{"compound": "Y4AsO4Cl", "space_group": "P2/m", "system": "N substituting for O (site 1 of 2), 12.5% N", "method": "r2SCAN", "lattice constant a [Å]": 6.678, "lattice constant b [Å]": 3.744, "lattice constant c [Å]": 6.966, "mean distance from the doped site to its 4 nearest neighbours [Å]": 2.242, "change in volume per atom [%]": 1.199}
{"compound": "SnGe2Si9", "space_group": "P31m", "method": "MACE-MPA-0 (machine-learned potential)", "shear modulus (Hill average) [GPa]": 46.38, "Young's modulus (Hill average) [GPa]": 117.1, "highest zone-centre vibration of the computed cell [cm⁻¹]": 401.4, "energy of mixing from SnSi3 and GeSi3 in the P3m1 structure [meV/atom]": -7.775, "Poisson's ratio (Hill average)": 0.262, "Vickers hardness (empirical estimate) [GPa]": 7.003}
{"compound": "orthorhombic Tl2Ga2STe3", "space_group": "Cmcm, orthorhombic", "method": "MACE-MPA-0 (machine-learned potential)", "highest zone-centre vibration of the computed cell [cm⁻¹]": 298.0}
{"compound": "cubic ordered Al0.25Ga0.75P", "space_group": "P-43m, cubic", "method": "PBE", "density [g/cm³]": 3.579, "mean distance to the nearest neighbour [Å]": 2.382, "lattice constant a [Å]": 5.507, "mean distance from Al to its 4 nearest neighbours [Å]": 2.380, "mean distance from Ga to its 4 nearest neighbours [Å]": 2.386}
{"compound": "hexagonal BN", "space_group": "P-6m2, hexagonal", "system": "Si incorporated on the B sublattice (site 1 of 2), substituted fraction x = 1/18", "method": "rev-vdW-DF2", "substitution energy [eV]": 3.51}
{"compound": "monoclinic NiCdAl4", "space_group": "C2/m, monoclinic", "method": "PBEsol", "density of states within about 0.4 eV of the Fermi level [states/eV per atom]": 0.324}
{"compound": "tetragonal MgTi2O4", "space_group": "I4_1/amd, tetragonal", "method": "r2SCAN", "lattice constant a [Å]": 5.984, "lattice constant c [Å]": 8.462}
{"compound": "orthorhombic W2MoGe2Si4", "space_group": "Fmm2, orthorhombic", "system": "(100) slab, d_slab = 9.2 Å", "method": "r2SCAN+rVV10", "density of states within about 0.2 eV of the Fermi level [states/eV per atom]": 0.492}
{"compound": "orthorhombic Na2La2Sb2O", "space_group": "Imm2, orthorhombic", "system": "(100) slab, d_slab = 4.7 Å", "method": "PBE", "mean distance to the nearest neighbour [Å]": 2.663, "distance between the film's outermost nuclei [Å]": 4.445, "shortest distance between two atoms [Å]": 2.226}
{"compound": "tetragonal BaPbTi2O6", "space_group": "I4mm, tetragonal", "method": "PBEsol", "lattice constant a [Å]": 5.544, "lattice constant c [Å]": 8.201}
{"compound": "monoclinic LiNiO2", "space_group": "C2/m, monoclinic", "system": "(100) slab, d_slab = 4.7 Å", "method": "LDA", "remark": "doubtful: it includes the strain energy of another functional's geometry", "surface energy [J/m2]": 1.42}
{"compound": "α-cristobalite SiO2", "space_group": "P41212", "system": "B substituting for Si, 1 in 8", "method": "PBE", "net spin moment of the cell [μB]": 1, "largest spin moment on one atom [μB]": 0.161}
{"compound": "monoclinic SnSiGeO6", "space_group": "P2, monoclinic", "method": "LDA", "density [g/cm³]": 3.438, "mean distance to the nearest neighbour [Å]": 1.682, "lattice constant a [Å]": 5.326, "lattice constant b [Å]": 5.964, "lattice constant c [Å]": 5.451, "β of the conventional cell [°]": 118.4}
{"compound": "tetragonal ordered AlP0.8As0.2", "space_group": "I-4, tetragonal", "system": "(100) slab, d_slab = 4.4 Å", "method": "HSE06@PBE", "electron affinity [eV]": 4.87}
{"compound": "orthorhombic ordered Ge0.5Si0.5O2", "space_group": "C222_1, orthorhombic", "system": "(110) slab, d_slab = 5.0 Å", "method": "revTPSS", "computed smallest direct gap [eV]": 4.617}
{"compound": "rhombohedral Cs2TlGaCl3F3", "space_group": "R3m, rhombohedral", "method": "HSE06", "remark": "doubtful: it includes the strain energy of another functional's geometry", "energy of mixing from Cs2Tl2Cl3F3 and Cs2Ga2Cl3F3 in the R3m structure [meV/atom]": 172.1}
{"compound": "tetragonal LiAlO2", "space_group": "P4_12_12, tetragonal", "system": "(001) slab, d_slab = 9.4 Å", "method": "revTPSS", "computed band gap [eV]": 3.93}
{"compound": "rhombohedral FePt2Ni2", "space_group": "R-3m, rhombohedral", "system": "(10-11) slab, d_slab = 9.1 Å", "method": "PBEsol", "work function [eV]": 5.18}
{"compound": "Al3Se2S", "system": "free-standing 2D crystal", "method": "PET-OMAD-S (machine-learned potential)", "formation energy [eV/atom]": -0.72}
{"compound": "monoclinic ordered AlP0.875As0.125", "space_group": "Cm, monoclinic", "method": "PBEsol", "lattice constant a [Å]": 13.34, "lattice constant b [Å]": 3.872, "lattice constant c [Å]": 13.41, "β of the conventional cell [°]": 99.64}
{"compound": "monoclinic ordered NiGe0.5Si0.5", "space_group": "P2_1, monoclinic", "system": "(100) slab, d_slab = 13.6 Å", "method": "r2SCAN", "work function [eV]": 4.67}
{"compound": "trigonal BaCaGa4P4", "space_group": "P-3m1, trigonal", "system": "(11-20) slab, d_slab = 5.9 Å", "method": "optB88-vdW", "density of states within about 0.2 eV of the Fermi level [states/eV per atom]": 0.401}
{"compound": "cubic LuH2", "method": "PBEsol", "density of states within about 0.4 eV of the Fermi level [states/eV per atom]": 0.192}
{"compound": "AlAs", "system": "(110) film, about 10 Å thick", "method": "PBE0@PBE", "electron affinity [eV]": 4.05}